Simulation summary

crystal; functional; remark; result
F-43m ZnS(110) on Fm-3m BaS(100); r2SCAN+rVV10; -; "work of interfacial separation 0.402 J m-2; minimum atom–atom distance between film and substrate 2.36 Å; interface dipole potential step ΔV 1.59 eV"
Sr(0001)/HfW2(100); r2SCAN+rVV10; -; "work of interfacial separation 2.29 J m-2; minimum atom–atom distance between film and substrate 3.24 Å; contact potential difference Φ(film) − Φ(substrate) -1.35 eV"
Fm-3m ErAs(100) on Fm-3m CaS(100), fit 2; r2SCAN+rVV10; this method failed a lab check: work of separation; work of interfacial separation 0.459 J m-2
KMgF3(100)/TiO2(101) (I41/amd), fit 2; r2SCAN+rVV10; -; "work of interfacial separation 0.716 J m-2; minimum atom–atom distance between film and substrate 1.96 Å; interface dipole potential step ΔV -0.939 eV"